crystal, symmetry, theory, remark, result
orthorhombic CeCsSe₄Si, "P2₁2₁2₁, No. 19", DFT (r2SCAN), the magnetic order is undecided, net magnetic moment 0.14 μB per atom
orthorhombic AsC₂Sc₄, "Cmcm, No. 63", DFT (r2SCAN), -, bulk modulus 122 GPa